Simulation summary

At the rev-vdW-DF2 level, the reaction MoI* + H* → Mo* + HI* on Si-terminated hexagonal MoSi2(10-11) shows a Mo-I bond length in the transition state (breaking bond) of 4.60 Å, a forming I-H bond distance at the TS of 1.65 Å, a magnitude of the imaginary frequency at the transition state in the rigid-slab approximation of 115 1/cm, a net charge on the adsorbate at the saddle point (Bader partitioning) of -0.01 e and a change in forward activation energy on including zero-point energy of -0.06 eV.

According to rev-vdW-DF2, the reaction MoI2* → MoI* + I* on Mo(110) has a Mo-I bond length in the transition state (breaking bond) of 3.89 Å, a magnitude of the imaginary frequency at the transition state in the rigid-slab approximation of 41 1/cm, a net charge on the adsorbate at the saddle point (Bader partitioning) of -0.76 e and a change in forward activation energy on including zero-point energy of 0.00 eV.